Simulation summary

We ran r2SCAN on Zr8Co7Bi8 in F-43m and found that its magnetic moment per atom is 0.00 μB per atom.
We ran r2SCAN on Cd2HgSiO5 in P4/nmm and found that its magnetic moment per atom is 0.00 μB per atom.